r²SCAN molecular dynamics gives the recoil ejection of Al from the surface of O/Al(111) at a coverage of 14.5 atoms/nm² (outward normal recoil of Al (9 Al-Al, 3 Al-O surface bonds, depth 0.72 Å below the top atom), cell area 0.83 nm², 0 K) (remark: this method missed its lab check on differences between elements' cohesive energies; from the kinematics of one elastic head-on hit from behind, so not a sputtering threshold) a minimum incident He ion energy to reach the recoil threshold of 22.2 eV, a minimum incident Ne ion energy to reach the recoil threshold of 10.2 eV, a minimum incident Ar ion energy to reach the recoil threshold of 10.4 eV, a minimum incident Kr ion energy to reach the recoil threshold of 13.5 eV, a minimum incident Xe ion energy to reach the recoil threshold of 17.6 eV and an electron energy at which the maximum energy transfer T_max equals the threshold recoil energy of 111 keV.
r²SCAN molecular dynamics predicts that the recoil ejection of H from the surface of Si0.5Ge0.5(100)-(2×1), with one H on each dimer atom, then modified (added HF: 1.6 per nm²) (kick along the outward normal to the H atom, which has 1 H-Ge bond to the surface and is outermost, 1.22 nm² cell at 0 K) (remark: not checked against measurements; from the kinematics of one elastic head-on hit from behind, so not a sputtering threshold) has a minimum incident He ion energy to reach the recoil threshold of 5.04 eV, a minimum incident Ne ion energy to reach the recoil threshold of 17.9 eV, a minimum incident Ar ion energy to reach the recoil threshold of 33.7 eV, a minimum incident Kr ion energy to reach the recoil threshold of 68.9 eV, a minimum incident Xe ion energy to reach the recoil threshold of 107 eV and an electron energy at which the maximum energy transfer T_max equals the threshold recoil energy of 1.49 keV.
r²SCAN molecular dynamics predicts that the recoil ejection of Mo from the surface of initially bare Mo(110), then modified (added F: 3.6 per nm²) (kick along the outward normal to the Mo atom, which has 10 Mo-Mo and 1 Mo-F bonds to the surface and lies 1.43 Å below the highest atom, 0.84 nm² cell at 0 K) (remark: this method missed its lab check on differences between elements' cohesive energies; it probably has to squeeze past another atom; from the kinematics of one elastic head-on hit from behind, so not a sputtering threshold) has a minimum incident He ion energy to reach the recoil threshold of 52.8 eV, a minimum incident Ne ion energy to reach the recoil threshold of 14.1 eV, a minimum incident Ar ion energy to reach the recoil threshold of 9.77 eV, a minimum incident Kr ion energy to reach the recoil threshold of 8.15 eV, a minimum incident Xe ion energy to reach the recoil threshold of 8.32 eV and an electron energy at which the maximum energy transfer T_max equals the threshold recoil energy of 279 keV.
r²SCAN molecular dynamics gives the recoil ejection of O from the surface of O/W(110) at a coverage of 14.2 atoms/nm² (PKA: outermost O with 3 O–W bonds to the surface, direction: outward normal, cell: 0.85 nm², temperature: 0 K) (remark: this method missed its lab check on differences between elements' cohesive energies; from the kinematics of one elastic head-on hit from behind, so not a sputtering threshold) a minimum incident He ion energy to reach the recoil threshold of 11.0 eV, a minimum incident Ne ion energy to reach the recoil threshold of 7.12 eV, a minimum incident Ar ion energy to reach the recoil threshold of 8.61 eV, a minimum incident Kr ion energy to reach the recoil threshold of 13.1 eV, a minimum incident Xe ion energy to reach the recoil threshold of 18.1 eV and an electron energy at which the maximum energy transfer T_max equals the threshold recoil energy of 48.9 keV.